Within HSE06, H_i close to the Si(001)–SiO2 boundary (1.2 Å into Si from interface 1, 2 Si bonds at q = +1, 1 Si bonds at q = -1) (remark: one site in one model; a metastable level; this method missed its lab check; includes rebonding) is found to have a vertical level above valence band of Si (charge 0 to -1) of 1.38 eV, a relaxation energy after the vertical transition (charge 0 to -1) of 0.73 eV and a mass-weighted displacement ΔQ between the charge states (0/-1) of 6.1 amu^½ Å.